Simulation summary

At the DFT (LDA) level, orthorhombic germanium monoselenide (under uniaxial strain of -1.5% in the [010] direction) shows a harmonic average of the effective mass of holes over crystal directions of 1.042 m₀.